MS-PBEl predicts that ZnAl2O4 (P-42m) has a calculated E$_g$ (direct) of 3.536 eV.